Simulation summary

NiPt₃Cu₁₂ (space group Im3̄m) by r2SCAN meta-GGA → enthalpy of formation -0.1 eV atom⁻¹
Na₂TiO₃ (space group C2/c) by DFT-LDA (remark: doubtful: it includes the strain energy of another functional's geometry) → enthalpy of formation -2.7 eV atom⁻¹ [experimental value: Na2TiO3 (phase not stated): formation enthalpy = -380 kcal/mol (298 K)]
CaYPt₂ (space group P4/mmm) by MS-PBEl (remark: doubtful: it includes the strain energy of another functional's geometry) → enthalpy of formation -1.0 eV atom⁻¹
orthorhombic inverse perovskite Sr₃SiO by r2SCAN+D4 → enthalpy of formation -1.5 eV atom⁻¹
K4Ag3AuZr2S8 (space group C2) by DFT (PBEsol) → enthalpy of formation -1.0 eV atom⁻¹
ScAuIn (space group P63/mmc) by DFT (PBEsol) → enthalpy of formation -0.7 eV atom⁻¹
Ra₂LaOsO₆ (space group Fm3̄m) by r2SCAN meta-GGA (remark: not the ground state) → enthalpy of formation -2.6 eV atom⁻¹
GaAl₂P₂As (space group I4̄m2) by DFT (PBEsol) → enthalpy of formation -0.5 eV atom⁻¹
RhGa₄ (space group P4̄2₁c) by PET-OMat-S (machine-learned potential) → enthalpy of formation -0.3 eV atom⁻¹
Cr₂Pd₂C (space group R3̄m) by DFT (PBEsol) → enthalpy of formation -0.1 eV atom⁻¹
Na₂Pb₂S₃ (space group C2/m) by HSE06 hybrid DFT → enthalpy of formation -0.8 eV atom⁻¹
InGa₂BAs₄ (space group Cm) by DFT (PBEsol) → enthalpy of formation -0.1 eV atom⁻¹
NiBi₂ (space group Pa3̄) by HSE06 hybrid DFT (remark: doubtful: it includes the strain energy of another functional's geometry) → enthalpy of formation 0.0 eV atom⁻¹
RbAgHgSe₂ (space group C2/m) by DFT (PBEsol) → enthalpy of formation -0.5 eV atom⁻¹
KAgRuCl6 (space group P312) by HSE06 hybrid DFT → enthalpy of formation -1.0 eV atom⁻¹
ordered Hf₂.₅Ti₁.₅Mo₃ (space group Pm) by PET-MAD-S 1.6 (machine-learned potential) → enthalpy of formation 0.0 eV atom⁻¹
CsAlTe₂ (space group C2/c) by PET-OMAD-S (machine-learned potential) → enthalpy of formation -0.8 eV atom⁻¹
InAl3P2Sb2 (space group P3m1) by SevenNet-l3i5 (machine-learned potential) → enthalpy of formation -0.3 eV atom⁻¹
Cu₂HgGeS₂Te₂ (space group Fmm2) by MACE-MPA-0 (machine-learned potential) → enthalpy of formation -0.2 eV atom⁻¹
Ta₅V₃Mo₄Os₄ (space group P4̄3m) by OFR2 (remark: doubtful: it includes the strain energy of another functional's geometry) → enthalpy of formation -0.3 eV atom⁻¹
IrRh2CoAl4 (space group R-3m) by r2SCAN+rVV10 (remark: doubtful: it includes the strain energy of another functional's geometry) → enthalpy of formation -0.9 eV atom⁻¹
PbGeSi₁₆C₂ (space group Cm) by DFT-LDA (remark: doubtful: it includes the strain energy of another functional's geometry) → enthalpy of formation 0.3 eV atom⁻¹
TeAsCl (space group P6₃mc) by r2SCAN+D3(BJ) → enthalpy of formation -0.4 eV atom⁻¹
Ni₆CuAl₅ (space group Immm) by MACE-MPA-0 (machine-learned potential) → enthalpy of formation -0.6 eV atom⁻¹
TeS (space group C2) by DFT-LDA (remark: doubtful: it relaxed to a cell whose proportions differ from the given one's by over 8%) → enthalpy of formation 0.0 eV atom⁻¹
In₂STe₂ (space group Imm2) by rev-vdW-DF2 (remark: doubtful: it includes the strain energy of another functional's geometry) → enthalpy of formation -0.4 eV atom⁻¹
HfTi2V2N5 (space group I4/mmm) by HSE06 hybrid DFT (remark: doubtful: it includes the strain energy of another functional's geometry) → enthalpy of formation -1.5 eV atom⁻¹
ordered Cu₂ZnSn₀.₅Ge₀.₅Se₄ (space group C2) by r2SCAN meta-GGA → enthalpy of formation -0.5 eV atom⁻¹
Sr₂Bi₂O₂Te₃ (space group C2/m) by DFT (PBEsol) → enthalpy of formation -1.4 eV atom⁻¹
tetragonal Rh₂CoSb by DFT (PBEsol) → enthalpy of formation -0.2 eV atom⁻¹
Na3Ba3SbBi2 (space group P-62m) by HSE06 hybrid DFT → enthalpy of formation -0.9 eV atom⁻¹
CoRhNi4Si6 (space group I4/mmm) by DFT (PBEsol) → enthalpy of formation -0.4 eV atom⁻¹